1. InGaZnO$_{4}$ (amorphous, quench rate = 270 K/ps), Zn atom (bonded to 3 O; to 4 O without the defect; 2.53 Å from the defect) at an O vacancy holding two H (charge +2; as one H on metal and a hydroxyl; the missing O was bonded to 3 Zn; nearest metals Zn at 1.8 Å, Zn at 2.2 Å, Zn at 2.5 Å, Zn at 3.2 Å and In at 3.7 Å): LAK on r2SCAN geometries (remark: such values missed their lab check; a learned potential made the glass) ⁶⁷Zn quadrupolar coupling constant C_Q 45.8 MHz
2. amorphous In-Ga-Zn-O (In:Ga:Zn = 1:1:2), Zn atom (bonded to 4 O at 1.91 to 2.10 Å), quenched sample no. 2, free of defects: LAK on r2SCAN geometries (remark: such values missed their lab check; a learned potential made the glass) ⁶⁷Zn quadrupolar coupling constant C_Q 37.6 MHz
3. amorphous In-Ga-Zn-O (In:Ga:Zn = 5:1:3), Zn atom (bonded to 4 O; 3.91 Å from the defect) at interstitial H (charge -1; as H on metal; nearest metals In at 1.8 Å, In at 2.3 Å, In at 2.4 Å, Zn at 2.7 Å and In at 3.4 Å): LAK on r2SCAN geometries (remark: such values missed their lab check; a learned potential made the glass; usually not the lowest form at this charge; includes a lasting rearrangement of the glass) ⁶⁷Zn quadrupolar coupling constant C_Q 24.4 MHz
4. amorphous In-Ga-Zn oxide (In:Ga:Zn = 1:3:6), Zn atom (bonded to 5 O; 2.60 Å from the defect) at interstitial H (charge +1; as a hydroxyl; nearest metals Zn at 2.4 Å, Ga at 2.4 Å, Ga at 2.5 Å, Ga at 2.5 Å and Zn at 2.6 Å): DFT (r2SCAN) (remark: such values missed their lab check; a learned potential made the glass; includes a lasting rearrangement of the glass) ⁶⁷Zn quadrupolar coupling constant C_Q 21.0 MHz, asymmetry parameter η of the electric field gradient tensor 0.70
5. amorphous In-Ga-Zn-O (In:Ga:Zn = 3:1:2), Zn atom (bonded to 4 O at 1.88 to 2.05 Å), quenched sample no. 2, free of defects: HSE06 on r2SCAN geometries (remark: such values missed their lab check; a learned potential made the glass) ⁶⁷Zn quadrupolar coupling constant C_Q -22.9 MHz
6. amorphous In-Ga-Zn-O (In:Ga:Zn = 1:1:4), Zn atom (bonded to 4 O; 3.88 Å from the defect) at interstitial H (charge -1; as a hydroxyl; nearest metals In at 2.4 Å, Zn at 2.5 Å, In at 2.6 Å, Zn at 2.6 Å and Ga at 3.5 Å): HSE06 on r2SCAN geometries (remark: such values missed their lab check; a learned potential made the glass; it may ionize in a larger cell; metals trap two of the electrons, and in HSE06 such forms are almost never as stable as charge +1) ⁶⁷Zn quadrupolar coupling constant C_Q 17.4 MHz
7. amorphous In-Zn oxide (In:Zn = 5:1), Zn atom (bonded to 5 O at 1.98 to 2.35 Å), defect-free, quenched sample 1: DFT (r2SCAN) (remark: such values missed their lab check; a learned potential made the glass) ⁶⁷Zn quadrupolar coupling constant C_Q -16.1 MHz, asymmetry parameter η of the electric field gradient tensor 0.67
8. amorphous In-Ga-Zn-O (In:Ga:Zn = 1:3:2), Zn atom (bonded to 4 O; 3.99 Å from the defect) at an O vacancy holding one H (charge -1; as H on metal; the missing O was bonded to 3 Ga and 1 Zn; nearest metals Ga at 2.0 Å, Ga at 2.2 Å, Ga at 2.4 Å, Zn at 2.4 Å and Ga at 3.0 Å): LAK on r2SCAN geometries (remark: such values missed their lab check; a learned potential made the glass; it may ionize in a larger cell; metals trap two of the electrons, and in HSE06 such forms are almost never as stable as charge +1; includes a lasting rearrangement of the glass) ⁶⁷Zn quadrupolar coupling constant C_Q 24.3 MHz
9. a-InZnO (In:Zn = 1:3), Zn atom (bonded to 5 O at 1.96 to 2.32 Å), quenched sample no. 4, free of defects: HSE06 on r2SCAN geometries (remark: such values missed their lab check; a learned potential made the glass) ⁶⁷Zn quadrupolar coupling constant C_Q -23.5 MHz
10. amorphous In-Ga-Zn-O (In:Ga:Zn = 5:1:6), Zn atom (bonded to 3 O; to 4 O without the defect; 1.88 Å from the defect) at an O vacancy (charge 0; the missing O was bonded to 1 In and 3 Zn; nearest metals In at 1.5 Å, Zn at 1.8 Å, Zn at 1.9 Å, Zn at 2.6 Å and Zn at 3.0 Å): HSE06 on r2SCAN geometries (remark: such values missed their lab check; a learned potential made the glass; the sign means little, as η is near 1) ⁶⁷Zn quadrupolar coupling constant C_Q -23.0 MHz
11. amorphous Ga-Zn oxide (Ga:Zn = 1:1), Zn atom (with a share of the trapped electrons; neighbours O at 1.99, 2.00 and 2.06 Å; nearest metal Ga at 2.43 Å; 1.84 Å from the defect) at an O vacancy (charge 0; the missing O was bonded to 2 Ga and 1 Zn; nearest metals Ga at 1.4 Å, Zn at 1.8 Å, Ga at 2.1 Å, Ga at 3.3 Å and Zn at 3.3 Å): DFT (r2SCAN) (remark: such values missed their lab check; a learned potential made the glass) ⁶⁷Zn quadrupolar coupling constant C_Q -18.8 MHz, asymmetry parameter η of the electric field gradient tensor 0.61
12. amorphous In-Ga-Zn-O (In:Ga:Zn = 1:2:1), Zn atom (bonded to 4 O; 3.87 Å from the defect) at interstitial H (charge +1; as a hydroxyl; nearest metals Zn at 2.4 Å, In at 2.6 Å, In at 2.6 Å, Ga at 2.9 Å and Ga at 3.0 Å): LAK on r2SCAN geometries (remark: such values missed their lab check; a learned potential made the glass) ⁶⁷Zn quadrupolar coupling constant C_Q 27.9 MHz